Calculated properties

PW6B95-D3(BJ)//ωB97X-D3(BJ) predicts that the gas-phase ligand exchange Ru(CH3)Cp(CO)2 + Al(CH3)3 → Ru(CH3)2(CO)2 + Al(CH3)2Cp (remark: not checked against measurements) has a transition-state enthalpy at 298 K (relative to the separated reactants, singlet path, step 1 of 2) of 94.6 kJ/mol.
LDA predicts that perovskite BaTiO3 with 1 Zn for Ti and 2 La for Ba in 8 formula units (lowest arrangement found, stress-free, space group Cm, pseudocubic axes a ≤ b ≤ c) (remark: not checked against measurements; the cell is polar, so this may be a frozen ferroelectric's response; includes local shifts around the defects) has an ionic polarization from formal charges of 16.9 μC/cm².
G0W0@ωB97X-D3(BJ)//ωB97X-D3(BJ) predicts that gaseous POF3 (name: phosphoryl fluoride) has a binding energy of occupied level 1 (counted from the highest, with levels of like energy grouped) of 13.5 eV, a binding energy of occupied level 2 (counted from the highest, with levels of like energy grouped) of 15.7 eV, a binding energy of occupied level 3 (counted from the highest, with levels of like energy grouped) of 17.2 eV, a binding energy of occupied level 4 (counted from the highest, with levels of like energy grouped) of 17.8 eV, a binding energy of occupied level 5 (counted from the highest, with levels of like energy grouped) of 18.9 eV and a binding energy of occupied level 6 (counted from the highest, with levels of like energy grouped) of 19.5 eV.
r2SCAN on r2SCAN+rVV10 geometries gives a Si atom (bonded to 3 H and N; Si-N 1.70 Å) of intact adsorbed trisilylamine on fluorinated monoclinic HfO2(-111), with 18.3 F per nm² (coverage 0.76 per nm²) (remark: the surface is metastable, as it has a lower form; a bond of the surface opens) a Bader charge of Si (ground state) of 2.76 e, a Bader charge of Si (with the core hole, counting its charge) of 2.13 e and an adsorbate's gain of Bader electrons with the core hole (which overstates the charge transfer) of 0.12.
BEEF-vdW on rev-vdW-DF2 geometries predicts that an ordered monolayer of the alkyne C12H5F17 (R-C≡CH → RCC* + ½ H2, R = 1H,1H,2H,2H-perfluorodecyl) on bare (100) surface of TiN (remark: not checked against measurements; a small difference, which magnifies errors) has a reaction energy per added molecule (on going from 2.80 to 3.20 per nm², negative if favourable) of -2.1 eV and a reaction energy per added molecule (on going from 3.20 to 3.74 per nm², negative if favourable) of -0.8 eV.
collision-limit rate theory on CCSD(T)//ωB97X-D3(BJ) predicts that YCl3 + N2H4 → Y(NH2NH)Cl2 + HCl (gas-phase protonolysis) (remark: the same calculation in ωB97M-V missed its lab check on rates; no saddle was found, and the real rate may be far lower; the pair may be trapped as a complex) has a log10 of an upper bound on the rate constant in cm³ molecule⁻¹ s⁻¹ (100 °C, high-pressure limit) of -15.5, a log10 of an upper bound on the rate constant in cm³ molecule⁻¹ s⁻¹ (200 °C, high-pressure limit) of -14.2, a log10 of an upper bound on the rate constant in cm³ molecule⁻¹ s⁻¹ (300 °C, high-pressure limit) of -13.4 and a log10 of an upper bound on the rate constant in cm³ molecule⁻¹ s⁻¹ (400 °C, high-pressure limit) of -12.8.
r²SCAN predicts that an O atom (bonded to 2 In and 2 Zn; 3.25 Å from the defect) at interstitial H (charge -1; as H on metal; nearest metals Zn at 1.6 Å, Zn at 1.7 Å, In at 3.0 Å, Zn at 3.0 Å and In at 3.1 Å) in amorphous In-Zn-O with In:Zn = 1:3 (remark: not checked against measurements; a learned potential made the glass; the structure isn't a minimum in HSE06; usually not the lowest form at this charge; without the cell's charged background, about 0.2 eV higher per unit of positive charge; with the core hole its sign may differ) has an initial-state O 1s binding-energy shift (relative to its element's mean in the defect-free film) of -0.20 eV and an initial-state O 1s binding-energy shift (relative to the same atom without the defect) of -0.05 eV.
HSE06 ΔSCF on r2SCAN+rVV10 geometries gives a C atom (in C5H9O2; bonded to 2 C and O) of reacted acetylacetone (enol) (turned into C5H9O2 (with H from the slab, on Si)) on α-cristobalite SiO2(101) with 4.9 Si-H sites per nm² (coverage 0.61 per nm²) (remark: its lab check passed, but had no case like this; other products may be lower) a core-level C 1s binding energy (from the vacuum level of the adsorbate-free surface, calibrated to one measured line) of 291.52 eV.